Simulation summary

Hf3Ti2Ga3 (space group P6_3/mcm) was studied in r2SCAN, where its electrons per atom (filled shells, Ga 4p) equals 2.6 and its band centre from the Fermi level (filled shells, Ga 4p) equals -2.10 eV.

Within r2SCAN, Y2MgGe2 (space group P4/mbm) is found to have an electrons per atom (filled shells, Y 4d) of 2.2, a band centre from the Fermi level (filled shells, Y 4d) of -2.11 eV, an electrons per atom (filled shells, Ge 4s) of 1.4, a band centre from the Fermi level (filled shells, Ge 4s) of -8.81 eV, an electrons per atom (filled shells, Ge 4p) of 3.3 and a band centre from the Fermi level (filled shells, Ge 4p) of -2.67 eV.